With optB88-vdW, we obtain for ordered TaW₀.₈Mo₀.₂ (P4/mmm) (remark: doubtful: it includes the strain energy of another functional's geometry) a formation energy of -0.12 eV/atom.